Computed values

Within DFT-LDA, a sheet of InGaSTe in R3m (2 layers) (remark: doubtful) is found to have an electron affinity χ of 5.35 eV.